DFT results

Compound  System  Theory  Remark  Quadrupole coupling C_Q of ¹⁷O [MHz]
amorphous phase of InGaZnO4 (270 K/ps quench)  O atom (bonded to 2 In and 1 Ga at 1.86 to 2.15 Å), non-defective cell, melt-quench realization 1  HSE06 on r2SCAN geometries  such values missed their lab check; a learned potential made the glass  3.97